First-principles data

Q: What does ωB97M-V//ωB97X-D3(BJ) give for the gas-phase ion-pair formation e⁻ + Zr(OEt) → Zr⁺ + OEt⁻ + e⁻ (remark: not checked against measurements; an atom's spin-orbit lowering may be too small)?
A: The thermochemical threshold energy at 0 K is 9.73 eV.

Q: What does ωB97M-V//ωB97X-D3(BJ) give for the gas-phase ion-pair formation e⁻ + InH2(hmds) → InH(hmds)⁺ + H⁻ + e⁻ (hmds: bis(trimethylsilyl)amido) (remark: not checked against measurements)?
A: The thermochemical threshold energy at 0 K is 8.13 eV.

Q: What does PBE0-D3(BJ)//ωB97X-D3(BJ) give for the gas-phase ion-pair formation e⁻ + IrCp(CO)(PMe3) → IrCp(PMe3)⁻ + CO⁺ + e⁻ (remark: not checked against measurements)?
A: The thermochemical threshold energy at 0 K is 16.64 eV.

Q: What does ωB97M-V//ωB97X-D3(BJ) give for the gas-phase dissociative ionization e⁻ + GeMe3(NH2) → GeMe2(NH2) + CH3⁺ + 2 e⁻ (remark: not checked against measurements)?
A: The thermochemical threshold energy at 0 K is 13.06 eV.

Task: estimate the r2SCAN-D4//ωB97X-D3(BJ) result for electron attachment to an isolated MgCl(NCO) molecule with dissociation into neutral MgCl and the NCO⁻ anion (remark: not checked against measurements).
Answer: thermochemical threshold energy at 0 K 1.20 eV

Q: What does ωB97M-V//ωB97X-D3(BJ) give for the dipolar dissociation (DD) channel e⁻ + Ru(OH)<sub>4</sub> → [OH]⁻ + [Ru(OH)<sub>3</sub>]⁺ + e⁻ (gas phase) (remark: not checked against measurements)?
A: The thermochemical threshold energy at 0 K is 9.70 eV.

Task: estimate the ωB97M-V//ωB97X-D3(BJ) result for electron attachment to an isolated RhH(PF<sub>3</sub>)<sub>3</sub> molecule with dissociation into neutral RhH(PF<sub>3</sub>)<sub>2</sub> and the PF<sub>3</sub>⁻ anion (remark: not checked against measurements).
Answer: thermochemical threshold energy at 0 K 2.02 eV

Q: What does r2SCAN-D4//ωB97X-D3(BJ) give for the gas-phase dissociative ionization e⁻ + ScCl2(SMe) → ScCl2⁺ + SMe + 2 e⁻ (remark: not checked against measurements)?
A: The thermochemical threshold energy at 0 K is 10.69 eV.

Task: estimate the PBE0-D3(BJ)//ωB97X-D3(BJ) result for the gas-phase ion-pair formation e⁻ + Ge(O)Me2 → GeMe2⁺ + O⁻ + e⁻ (remark: not checked against measurements).
Answer: thermochemical threshold energy at 0 K 11.05 eV

Q: What does ωB97M-V//ωB97X-D3(BJ) give for the gas-phase dissociative ionization e⁻ + EtCpH → EtCp + H⁺ + 2 e⁻ (parent molecule: 1-ethylcyclopentadiene)?
A: The thermochemical threshold energy at 0 K is 16.84 eV.

Q: What does r2SCAN-D4//ωB97X-D3(BJ) give for the gas-phase dissociative ionization e⁻ + SiF4(thf) → SiF3(thf)⁺ + F + 2 e⁻ (thf: tetrahydrofuran) (remark: not checked against measurements)?
A: The thermochemical threshold energy at 0 K is 11.79 eV.

Q: What does ωB97M-V//ωB97X-D3(BJ) give for the gas-phase dissociative ionization e⁻ + AlCp → Al + Cp⁺ + 2 e⁻ (remark: not checked against measurements)?
A: The thermochemical threshold energy at 0 K is 12.42 eV.

Q: What does B2GP-PLYP-D3(BJ)//ωB97X-D3(BJ) give for the gas-phase DEA reaction WOBr4 + e⁻ → WBr4⁻ + O (remark: not checked against measurements)?
A: The thermochemical threshold energy at 0 K is 4.04 eV.

Q: What does B2GP-PLYP-D3(BJ)//ωB97X-D3(BJ) give for e + RhH(PF<sub>3</sub>)<sub>4</sub> → H + Rh(PF<sub>3</sub>)<sub>4</sub>+ + 2e (dissociative ionization, gas phase) (remark: not checked against measurements)?
A: The thermochemical threshold energy at 0 K is 10.15 eV.

Task: estimate the CCSD(T)//ωB97X-D3(BJ) result for the gas-phase dissociative electron attachment e⁻ + Al(allyl) → Al⁻ + allyl (remark: not checked against measurements).
Answer: thermochemical threshold energy at 0 K 2.22 eV

Task: estimate the r2SCAN-D4//ωB97X-D3(BJ) result for the dissociative (e,2e) reaction of gas-phase RhH<sub>2</sub>Cl leading to neutral RhHCl and the H⁺ ion (remark: not checked against measurements; a species has a lower, rearranged form).
Answer: thermochemical threshold energy at 0 K 16.43 eV

Q: What does B2GP-PLYP-D3(BJ)//ωB97X-D3(BJ) give for the gas-phase dissociative electron attachment e⁻ + VO(OMe)3 → V(OMe)3⁻ + O (remark: not checked against measurements)?
A: The thermochemical threshold energy at 0 K is 6.31 eV.

Q: What does PBE0-D3(BJ)//ωB97X-D3(BJ) give for the gas-phase dissociative electron attachment e⁻ + NbMe3 → NbMe2⁻ + CH3 (remark: not checked against measurements; a ground state's spin is unsure)?
A: The thermochemical threshold energy at 0 K is 2.06 eV.

Q: What does ωB97M-V//ωB97X-D3(BJ) give for the gas-phase dissociative electron attachment e⁻ + SiF2BrI → SiF2I + Br⁻ (remark: not checked against measurements)?
A: The thermochemical threshold energy at 0 K is 0.77 eV.

Q: What does CCSD(T)//ωB97X-D3(BJ) give for gas-phase negative ion formation via e⁻ + TeO<sub>2</sub>F<sub>2</sub> → TeOF<sub>2</sub>⁻ + O (remark: not checked against measurements)?
A: The thermochemical threshold energy at 0 K is 0.09 eV.

Q: What does CCSD(T)//ωB97X-D3(BJ) give for the gas-phase ion-pair formation e⁻ + CH3CHFCH3 → iPr⁺ + F⁻ + e⁻ (parent molecule: 2-fluoropropane) (remark: not checked against measurements)?
A: The thermochemical threshold energy at 0 K is 8.96 eV.

Task: estimate the r2SCAN-D4//ωB97X-D3(BJ) result for e + GeI<sub>3</sub> → I + GeI<sub>2</sub>+ + 2e (dissociative ionization, gas phase) (remark: not checked against measurements).
Answer: thermochemical threshold energy at 0 K 10.04 eV

Task: estimate the B2GP-PLYP-D3(BJ)//ωB97X-D3(BJ) result for the F⁻ + CoH<sub>2</sub>⁺ (rearranged) ion-pair channel of gas-phase CoH<sub>2</sub>F under electron impact (remark: not checked against measurements; a ground state's spin is unsure; a species has a lower, rearranged form).
Answer: thermochemical threshold energy at 0 K 7.07 eV

Task: estimate the ωB97M-V//ωB97X-D3(BJ) result for the gas-phase ion-pair formation e⁻ + BMe2(NMe3) → BMe(NMe3)⁺ + CH3⁻ + e⁻ (remark: not checked against measurements).
Answer: thermochemical threshold energy at 0 K 8.87 eV

Task: estimate the PBE0-D3(BJ)//ωB97X-D3(BJ) result for the gas-phase dissociative ionization e⁻ + BHEt → BH⁺ + C2H5 + 2 e⁻ (remark: not checked against measurements).
Answer: thermochemical threshold energy at 0 K 13.24 eV

Q: What does r2SCAN-D4//ωB97X-D3(BJ) give for electron attachment to an isolated AsH<sub>2</sub>(SiH<sub>3</sub>) molecule with dissociation into neutral AsH<sub>2</sub> and the SiH<sub>3</sub>⁻ anion (remark: not checked against measurements)?
A: The thermochemical threshold energy at 0 K is 1.35 eV.

Q: What does r2SCAN-D4//ωB97X-D3(BJ) give for the gas-phase dissociative electron attachment e⁻ + (SiH2O)3 → H5O3Si3 (SMILES O1[SiH]O[SiH2]O[SiH2]1) + H⁻ (parent molecule: cyclotrisiloxane) (remark: not checked against measurements)?
A: The thermochemical threshold energy at 0 K is 3.13 eV.

Q: What does r2SCAN-D4//ωB97X-D3(BJ) give for the gas-phase ion-pair formation e⁻ + Ni(CO)2(NMe3) → Ni(CO)2⁻ + NMe3⁺ + e⁻ (remark: not checked against measurements; the double hybrid and the other functionals disagree)?
A: The thermochemical threshold energy at 0 K is 7.92 eV.

Q: What does r2SCAN-D4//ωB97X-D3(BJ) give for the gas-phase dissociative electron attachment e⁻ + MnMe(CO)3 → Mn(CO)3 + CH3⁻ (remark: not checked against measurements; the double hybrid and the other functionals disagree; a ground state's spin is unsure)?
A: The thermochemical threshold energy at 0 K is 2.27 eV.

Q: What does PBE0-D3(BJ)//ωB97X-D3(BJ) give for the gas-phase dissociative electron attachment e⁻ + SnMe3(SiMe3) → SnMe3 + SiMe3⁻ (remark: not checked against measurements)?
A: The thermochemical threshold energy at 0 K is 2.15 eV.

Q: What does ωB97M-V//ωB97X-D3(BJ) give for e + C<sub>2</sub>H<sub>5</sub>Cl → Cl + C<sub>2</sub>H<sub>5</sub>+ + 2e (dissociative ionization, gas phase) (parent molecule: chloroethane)?
A: The thermochemical threshold energy at 0 K is 11.60 eV.

Q: What does CCSD(T)//ωB97X-D3(BJ) give for the gas-phase DEA reaction HNO<sub>3</sub> + e⁻ → HONO + O⁻ (parent molecule: nitric acid) (remark: not checked against measurements)?
A: The thermochemical threshold energy at 0 K is 1.64 eV.